Computed values

Calculations on Cd on the Nb site (5-fold site) in Ba2Nb5O9 [P4/mmm] (1 out of 10) with rev-vdW-DF2 yield a density of states within about 0.4 eV of the Fermi level of 0.192 states/eV per atom.
Calculations on Hf on the Sc site in Sc2CrSbO8 [Cmmm] (1 out of 8) with N12 yield a calculated gap between filled and empty levels of 0.000 eV.
With DFT (PBEsol), we obtain for monoclinic NiCo2Se4 [C2/m] a density of states within about 0.2 eV of the Fermi level of 0.644 states/eV per atom.
With EAM (force field), we obtain for Pd8Ag [I4/mmm] (remark: without LO-TO splitting) a highest zone-center phonon frequency of 185 cm-1.
With PBEsol+SOC, we obtain for MnPt2Al4 [R-3m] a density of states within about 0.2 eV of the Fermi level of 0.684 states/eV per atom, a largest spin moment on one atom of 2.045 μB and a largest orbital moment on one atom, in size of 0.055 μB.
Calculations on As on the C site in B6C [R-3m] (1 out of 8) with r2SCAN meta-GGA yield a lattice constant a of 5.592 Å, a lattice constant c of 12.15 Å, a mean distance from the doped site to its 3 nearest neighbours of 1.935 Å and a change in volume per atom of 1.355 %.
With PET-OMat-S (machine-learned potential), we obtain for Pd4Ni2Pt3 [Fmm2] a formation energy of -0.03 eV/atom.
Calculations on Tl2PtCl4Br2(101) [I4/mmm] (film 5.7 angstroms in thickness) with HSE06 hybrid DFT yield a mean distance to the nearest neighbour of 2.559 Å, a distance between the film's outermost nuclei of 3.011 Å and a shortest distance between two atoms of 2.323 Å.
Calculations on ordered SbBiSe1.5Te1.5 [Cm] with rev-vdW-DF2 yield a volume of 30.8 Å³/atom.
With PET-OMAD-S (machine-learned potential), we obtain for Nb3WMo2(001) [Imma] (film 13.6 angstroms in thickness) a surface energy of 2.79 J/m2.
With DFT-LDA, we obtain for the (11-20) surface of PdAuNiSn2 [P3m1] (4.4 Å film) a work function of 4.72 eV.
Calculations on a neutral Cu interstitial defect in SrSiV2O8 [P-3] (36 atoms per supercell) with DFT (PBEsol) yield a net spin moment of the cell of 1 μB.
With PET-MAD-S 1.6 (machine-learned potential), we obtain for Bi on the Al site (site 1 of 2) in D022 TaAl3 (1 out of 27) a substitution energy of 3.40 eV.
Calculations on Ag on the Hg site in ordered Mg0.5Hg0.5SiP2 [I-4] (1 out of 5) with r2SCAN meta-GGA yield a substitution energy of 0.67 eV.
With AM05, we obtain for a neutral Ir antisite on the Si site in Ir3NiSi2 [P-4m2] (24 atoms per supercell) a density of states within about 0.4 eV of the Fermi level of 0.674 states/eV per atom.
With r2SCAN meta-GGA, we obtain for a neutral Ti monovacancy (14-fold site) in ordered TiNiCuIn0.5Al0.5 [P-4m2] (32 atoms per supercell) a mean outward shift of the defect site's first shell of neighbours of 0.021 Å and a largest shift of a host atom of 0.136 Å.